Calculated properties

Crystal  System  Method  Remark  Transition level above valence band of amorphous InGaZnO4 (+2/+1) [eV]  Transition level above valence band of amorphous InGaZnO4 (+2/0) [eV]
oxygen vacancy near the a-SiO2/a-InGaZnO4 interface  a-InGaZnO4 side, 2.2 Å from interface 1, local coordination 1 Ga + 1 In + 1 Zn  r²SCAN  one site in one model; one charge is only metastable; the glass itself may hold the carrier; a lower structure may be missing; the same calculation in HSE06 missed its lab check  2.14  1.57